DFT results

antipolar orthorhombic ZrO$_{2}$ (space group Pbca) in which vanadium substitutes for 6.25% of the cations and nitrogen for 3.12% of the anions, unstressed, disorder represented by a single Zr$_{30}$V$_{2}$O$_{62}$N$_{2}$ quasirandom cell by r2SCAN+rVV10 -> effective CN of N 1.0, d$_{mean}$(N), bond length 1.622 Å
(Ga, Lu) co-doped layered hexagonal AlN with 4.17% Ga and 4.17% Lu on the cation sites, layers held flat, unstressed, disorder represented by a single Al$_{44}$Ga$_{2}$Lu$_{2}$N$_{48}$ quasirandom cell by r2SCAN+rVV10 -> effective CN of N 4.6, d$_{mean}$(N), bond length 1.957 Å
Sr/Zr co-doped zinc-blende AlN (12.5% Sr and 12.5% Zr, as fractions of cation sites), unstressed, disorder represented by a single Al$_{36}$Sr$_{6}$Zr$_{6}$N$_{48}$ quasirandom cell by r2SCAN+rVV10 -> effective CN of N 3.5, d$_{mean}$(N), bond length 1.935 Å
(Li, Hf) co-doped layered hexagonal AlN with 12.5% Li and 25% Hf on the cation sites, layers held flat, unstressed, disorder represented by a single Al$_{30}$Hf$_{12}$Li$_{6}$N$_{48}$ quasirandom cell by r2SCAN+rVV10 -> effective CN of N 4.5, d$_{mean}$(N), bond length 2.008 Å